Calculated properties

| compound | space group | case | theory | remark | Si-29 contact hyperfine constant [MHz] | anisotropic part b of the silicon-29 hyperfine interaction (where A∥ = a + 2b) [MHz] |
|---|---|---|---|---|---|---|
| zinc-blende Si0.5Ge0.5 | F-43m, no. 216 | Ni atom occupying a Si lattice site (NiSi), an ordered alloy, charge -1, spin 1/2, about Cs symmetry, nucleus: Si with 4 Ge at 2.40 to 2.42 Å, 3.74 Å from the atom with the most spin, mean of 2 alike | HSE06 | not the lowest state that a search found; not HSE06's ground state; the isotropic part lacks core polarization | -19.2 | -1.76 |